Calculated properties

Crystal & Space group & Case & Functional & Remark & Result \\
\hline
ZrHfO4 & Cmmm & - & DFT-PBE & doubtful & conduction-band effective mass 0.89 m_0 \\
titanium(IV) selenide & - & two-dimensional structure, parallel bilayer, Se-on-Ti stacking & DFT-PBE & - & calculated band gap Eg 0.0 eV \\
Hf2TaNbC2N2 & R3m & (1,1) superlattice & DFT-PBE & - & DOS near EF (about ±0.4 eV) 0.310 states/eV per atom \\
Hg4TeSSe2 & P3m1 & 1 + 1 superlattice & DFT-PBEsol & - & V/N 29 Å^3/atom \\
ScGaS3 & - & sheet, two layers, turned 180°, S over a deeper S & PET-OMat-S+D3(BJ) (machine-learned potential) & - & bilayer E_bind per unit area 0.453 J/m^2 \\
Ga3PAsSb & Cm & - & DFT-PBEsol & - & hole effective mass mh* harmonically averaged over directions 0.075 m_0 \\
CoPt2Ni2 & R3m & - & DFT-PBEsol & - & cell parameter a 2.641 Å; unit cell dimension c 31.24 Å; ρ 14.95 g/cm3; mean distance to the closest neighbouring atom 2.537 Å; mean interatomic distance between platinum and its 12 nearest neighbouring atoms 2.632 Å \\
hafnium(IV) selenide & - & two-dimensional structure & DFT-PBE & - & electron affinity (EA) 4.9 eV \\
InAlO3 & R3c & - & SevenNet-l3i5 (machine-learned potential) & - & V/N 11 Å^3/atom \\
BaSrTi2O6 & P4/mmm & 1 + 1 superlattice & DFT-PBEsol & - & conduction-band effective mass 0.56 m_0 \\
NaAgCl2 & P4/nmm & (2,2) superlattice & DFT-PBEsol & - & V/N 21 Å^3/atom \\
InGaSSe & - & two-dimensional structure, bilayer, one layer rotated by 180°, Se directly above Ga & CHGNet 0.3.0+D3(BJ) (machine-learned potential) & - & bilayer E_bind per unit area 0.400 J/m^2 \\